Calculated properties

MS-PBEl predicts that LiErS2 in R-3m has a calculated band gap of 0.67 eV.
HSE predicts that thallium tin trichloride in R3c has a calculated widest gap near the Fermi level of 3.519 eV and a calculated gap between filled and empty levels of 3.519 eV.
r²SCAN gives a Zr atom occupying a Nb lattice site (Zr$_{Nb}$) in Heusler NbCo$_{2}$Al (1/8 substitution) a density of states within about 0.4 eV of the Fermi level of 0.295 states/eV per atom, a spin polarisation near the Fermi level of 84.64 %, a net spin moment of the cell of 15 μB and a largest spin moment on one atom of 1.165 μB.
PET-MAD-S 1.6 (machine-learned potential) predicts that intermetallic LaYAuZn in P4mm has a bulk modulus of 64 GPa.
OFR2 predicts that Ba$_{3}$TaNbCrO$_{9}$ in P3m1 has a density of states within about 0.4 eV of the Fermi level of 0.141 states/eV per atom, a spin polarisation near the Fermi level of -79.92 % and a largest spin moment on one atom of 2.449 μB.
GGA-PBEsol predicts that K$_{2}$SrPbGe$_{2}$O$_{7}$ in P3 has a formation energy of -1.87 eV/atom.
r²SCAN gives a neutral Mn-on-Ir antisite defect (Mn$_{Ir}$) in intermetallic HfMnIr$_{2}$ in Fm-3m (32-site supercell) a density of states within about 0.4 eV of the Fermi level of 0.383 states/eV per atom, a spin polarisation near the Fermi level of 10.99 %, a net spin moment of the cell of 43.6 μB and a largest spin moment on one atom of 4.161 μB.
OFR2 gives neutral interstitial P (P$_{i}$) in Sr$_{2}$Pt$_{6}$BP in R-3m (30-site supercell) a density of states within about 0.4 eV of the Fermi level of 0.383 states/eV per atom.
WC predicts that a neutral Pb vacancy (V$_{Pb}$) in zirconium lead oxide Zr$_{5}$Pb$_{3}$O in P6$_{3}$/mcm (pure-element reservoirs, 36-atom supercell) (remark: doubtful: it includes the strain energy of another functional's geometry) has a formation energy of 2.84 eV.
HSE predicts that a Mo atom occupying a Fe lattice site (Mo$_{Fe}$) in calcium iron nickel silicide CaFeNiSi$_{2}$ in I-4m2 (1/5 substitution) has a density of states within about 0.4 eV of the Fermi level of 0.296 states/eV per atom.
WC gives the manganese iron germanide Mn$_{2}$FeGe in F-43m (remark: doubtful) a density of states within about 0.2 eV of the Fermi level of 0.394 states/eV per atom, a mean Fermi velocity of 1.969 10⁵ m/s, a spin polarisation near the Fermi level of 74.65 % and a largest spin moment on one atom of 2.401 μB.
r²SCAN+D3(BJ)+SOC predicts that a (1 1 0)-oriented intermetallic Y$_{3}$Ru$_{2}$Au surface in P4/mmm (12.0 Å thick) has a work function of 3.62 eV.
HSE gives the (010) surface of Sc2SbBi in Pbcm (7.2 Å film) (remark: doubtful: it includes the strain energy of another functional's geometry) a surface energy of 0.86 J/m2.
MS-PBEl predicts that VAsTe in Immm has a net magnetic moment of 0.33 μB/atom.
GGA-PBEsol gives the calcium indium arsenide Ca$_{3}$In$_{2}$As$_{4}$ in C2/m a formation energy of -0.78 eV/atom.
HSE predicts that a neutral B-on-Mn antisite in TaMnB4 in P6/mmm (48-atom cell) has a density of states within about 0.4 eV of the Fermi level of 0.194 states/eV per atom, a spin polarisation near the Fermi level of 1.53 % and a largest spin moment on one atom of 3.614 μB.
r²SCAN predicts that intermetallic NiAg$_{7}$Al$_{8}$ in Pm-3m has a volume of 15.6 Å³/atom.
r²SCAN predicts that Sr$_{2}$Pd$_{4}$GeBi$_{3}$ in P-4m2 has a density of states within about 0.4 eV of the Fermi level of 0.476 states/eV per atom.
MACE-MPA-0 (machine-learned potential) gives a neutral Ag vacancy (V$_{Ag}$) (site 2 of 2) in intermetallic Pd$_{12}$Ag$_{3}$Cu in P4/mmm (pure-element reservoirs, 32-atom supercell) a formation energy of 1.38 eV.
HSE predicts that a neutral Nb-on-Zr antisite defect (Nb$_{Zr}$) (site 1 of 3) in zirconium niobium aluminum carbide Zr$_{3}$NbAl$_{2}$C$_{2}$ in P3m1 (pure-element reservoirs, 32-atom supercell) (remark: doubtful: it includes the strain energy of another functional's geometry) has a formation energy of 0.38 eV.
PET-OMat-S (machine-learned potential) gives a (1 1 0)-oriented surface of yttrium zirconium nitride YZrN$_{2}$ in P4/mmm (7.0 Å thick) a surface energy of 1.01 J/m2.
GGA-PBEsol gives SrCaRuCuO$_{6}$ in R3 a volume of 11.6 Å³/atom.
HSE06+D3(BJ) gives a Bi atom occupying a Pt lattice site (Bi$_{Pt}$) (site 4 of 4) in VPt$_{4}$S$_{3}$Se$_{7}$ in Cm (25% Bi doping) a net spin moment of the cell of 1.509 μB and a largest spin moment on one atom of 1.880 μB.
vdW-DF predicts that a Mn atom occupying a Mg lattice site (Mn$_{Mg}$) in intermetallic Mg$_{4}$LaZn$_{8}$ in C2/m (1/8 substitution) (remark: doubtful: it includes the strain energy of another functional's geometry) has a substitution energy of 0.47 eV.
GGA-PBEsol gives the (010) surface of CaAu3Sn3 in P21/m (4.7 Å film) (remark: doubtful) a work function of 3.34 eV.
HISS gives the (010) surface of MgZnTe2 in Pna21 (4.4 Å film) an electron affinity of 2.64 eV.
r²SCAN gives Cr2Pd2C in R-3m a lattice constant a of 2.796 Å, a lattice constant c of 25.98 Å, a density of 9.309 g/cm³, a mean distance to the nearest neighbour of 2.223 Å and a shortest distance between two atoms of 1.938 Å.
r²SCAN+D4 predicts that the (100) surface of LiSbS in P21/m (8.8 Å film) has a calculated band gap of 0.82 eV.
r²SCAN predicts that an In atom occupying a Mg lattice site (In$_{Mg}$) in intermetallic Mg$_{2}$Ga in P6$_{3}$/mmc (1/36 substitution) (remark: doubtful) has a substitution energy of -0.25 eV.
r²SCAN+D3(BJ) gives Ti substituting for Ta in HfTa2Nb2C5 in R-3m (1 in 8) a substitution energy of -0.91 eV.
vdW-DF3-opt2 gives the (010) surface of Ba4Sr3Ca2 in C2/m (13.3 Å film) (remark: doubtful: it includes the strain energy of another functional's geometry) a surface energy of 0.40 J/m2.
GGA-PBEsol gives a (0 0 1)-oriented intermetallic Pt$_{2}$Cu surface in Pnma (16.2 Å thick) a surface energy of 1.96 J/m2.